* Co₂Ca₃O₅Br₂ (Imm2): r2SCAN+U+rVV10 formation enthalpy -2.15 eV atom⁻¹
* Mn4Fe3Sb3 (Amm2): r2SCAN+rVV10 formation enthalpy -0.08 eV atom⁻¹
* NiW₂Ti (P4/nmm): r2SCAN meta-GGA formation enthalpy -0.18 eV atom⁻¹
* ZnSr₂I₆ (Pc): r2SCAN meta-GGA formation enthalpy -1.47 eV atom⁻¹
* In2GeSe5 (Pnma): r2SCAN+rVV10 formation enthalpy -0.41 eV atom⁻¹
* Zn₄As₂Se (P4̄m2): r2SCAN+rVV10 formation enthalpy -0.37 eV atom⁻¹
* Au₂O₂F₆ (P1̄): r2SCAN+rVV10 formation enthalpy -0.93 eV atom⁻¹
* YBiSnO6 (P21/c): r2SCAN+rVV10 formation enthalpy -2.13 eV atom⁻¹
* AlZrSb (P4/nmm): r2SCAN+rVV10 formation enthalpy -0.46 eV atom⁻¹
* TiPdO₄ (I4₁md): r2SCANh formation enthalpy -1.86 eV atom⁻¹
* Ir₂B (P6₃/mmc): r2SCAN meta-GGA formation enthalpy -0.15 eV atom⁻¹
* TiFe₂BaO₆ (R3m): r2SCAN+U formation enthalpy -2.53 eV atom⁻¹
* CuCo (P3̄m1): GGA-PBEsol formation enthalpy 0.05 eV atom⁻¹
* PdAg₃YO₄ (C2/m): r2SCAN meta-GGA formation enthalpy -1.16 eV atom⁻¹
* NbO₂F (niobium dioxide fluoride) (R3): r2SCAN meta-GGA formation enthalpy -2.95 eV atom⁻¹
* BaSiBi₂ (P4/mmm): r2SCAN meta-GGA formation enthalpy -0.29 eV atom⁻¹
* CoNiYO₄ (P2₁/m): r2SCAN+U formation enthalpy -2.14 eV atom⁻¹
* Al₄CaAs₄S (Pmm2): r2SCAN meta-GGA formation enthalpy -0.96 eV atom⁻¹
* TaRuBiO₇ (P2₁): r2SCAN+rVV10 formation enthalpy -1.80 eV atom⁻¹
* CrInBr₇ (P6₃/mmc): r2SCAN+U+rVV10 formation enthalpy -0.56 eV atom⁻¹
* TaAgSb₂Te₆ (P1̄), spin-restricted: r2SCAN+rVV10 formation enthalpy -0.17 eV atom⁻¹
* CrSi₃ (P2₁/m): r2SCAN meta-GGA formation enthalpy -0.11 eV atom⁻¹
* Ti₄RhN₃ (P6₃/mmc): r2SCAN meta-GGA formation enthalpy -1.62 eV atom⁻¹
* SrCo2NbN3 (Cmcm): r2SCAN meta-GGA formation enthalpy -0.64 eV atom⁻¹